Simulation summary

Mg$_2$TiO$_6$Se (P$\bar{1}$, no. 2), nonmagnetic calculation
functional: r2SCAN+rVV10
E$_{form}$: -2.5 eV atom⁻¹

Ge$_3$MoN$_4$ (P$\bar{6}$m2, no. 187)
functional: r2SCAN meta-GGA
volume per atom: 14 Å³/atom

Au$_3$YP$_2$ (C2/m, no. 12)
functional: r2SCAN+rVV10
total magnetic moment per atom: 0.0 μ_B/atom

Fe$_3$MnV$_4$ (Im$\bar{3}$m, no. 229)
functional: r2SCAN meta-GGA
incompressibility: 113 GPa

FeCoSi2 (P21)
functional: r2SCAN meta-GGA
density: 6.63 g cm⁻³
energy above the convex hull of competing phases: -12 meV per atom
crystal binding energy relative to isolated atoms: 5.08 eV atom⁻¹
DOS(E$_F$): 0.14 per eV per atom

In$_3$ScO$_3$ (P$\bar{3}$, no. 147)
functional: r2SCAN meta-GGA
density: 6.26 g cm⁻³
energy above the convex hull of competing phases: 58 meV per atom
crystal binding energy relative to isolated atoms: 4.80 eV atom⁻¹
DOS(E$_F$): 0.15 per eV per atom

Ti$_2$Hf$_5$B$_2$ (P$\bar{6}$m2, no. 187)
functional: r2SCAN meta-GGA
calculated E$_{gap}$: 0.0 eV

HfRaO$_3$ (Pm$\bar{3}$m, no. 221)
functional: r2SCAN meta-GGA
total magnetic moment per atom: 0.0 μ_B/atom

Tc$_2$In$_2$O$_7$ (Fd$\bar{3}$m, no. 227)
functional: r2SCAN meta-GGA
elastic shear modulus: 89 GPa
E: 234 GPa

MgSi$_5$ (Cm, no. 8)
functional: r2SCAN meta-GGA
volume per atom: 20 Å³/atom

TaLaSr$_2$O$_6$ (P2$_1$/c, no. 14)
functional: r2SCAN meta-GGA
volume per atom: 15 Å³/atom

MoAl$_3$O$_6$ (R$\bar{3}$, no. 148)
functional: r2SCAN+U
elastic shear modulus: 120 GPa
E: 309 GPa

MnFe3PtB4 (P42mc)
functional: r2SCAN meta-GGA
maximum on-site magnetic moment: 2.41 μ_B
energy by which FM order is favored over the best competing order: -21 meV per magnetic atom

Al$_{12}$Ni$_7$Be$_2$YNa$_2$O$_{36}$ (Pm, no. 6)
functional: r2SCAN meta-GGA
volume per atom: 9 Å³/atom

Zr$_9$C$_8$Sb$_2$ (R$\bar{3}$m, no. 166)
functional: r2SCAN meta-GGA
density: 6.57 g cm⁻³
energy above the convex hull of competing phases: 14 meV per atom
crystal binding energy relative to isolated atoms: 7.10 eV atom⁻¹
DOS(E$_F$): 0.21 per eV per atom

OsTlO$_3$ (R$\bar{3}$, no. 148)
functional: r2SCAN meta-GGA
volume per atom: 17 Å³/atom